DFT results

| Formula | Space group | Case | Theory | Result | experiment |
|---|---|---|---|---|---|
| Ba2Au4CuGe3 | P-4m2, no. 115 | - | r2SCAN | lattice parameter a 4.620 Å; c-axis lattice parameter 10.43 Å; crystal density 10.03 g/cm^3; mean nearest-neighbour (NN) spacing 2.800 Å | - |
| Pb3HgTe4 | P1, no. 1 | P1 ordering, 46% unlike pairs | PBEsol | enthalpy of formation -0.27 eV per atom | - |
| Ca2PbI6 | P-31m, no. 162 | - | vdW-DF3-opt2 | volume per atom 40.6 Å^3/atom | - |
| Mg2ZnHgSSe3 | Pm, no. 6 | external pressure of 2 GPa | HSE06 | distance from S to its farthest first-shell neighbor 2.552 Å; relative change in volume ΔV/V_0 -3.331 % | - |
| SrB6 | Pm-3m | on the lattice of CaB6 | PBEsol | v_L (polycrystal) 9.592 km s⁻¹; polycrystalline shear wave velocity 5.757 km s⁻¹; Debye temperature derived from elastic moduli 878.4 K | unstrained SrB6 (Pm-3m): Debye temperature 889 K |
| TiFe3Cd2 | P4/mmm, no. 123 | - | PBEsol | crystal density 8.454 g/cm^3; mean nearest-neighbour (NN) spacing 2.615 Å; lattice parameter a 3.025 Å; c-axis lattice parameter 9.452 Å; average distance from the Cd site to its 8 nearest neighbors 2.746 Å | - |
| RbMnCl3 | Pm-3m, no. 221 | - | LDA | net magnetic moment μ 0.00 μB per atom | - |
| Ca2Al2Te5 | P-3m1, no. 164 | - | r2SCAN+D3(BJ) | volume per atom 32.7 Å^3/atom | - |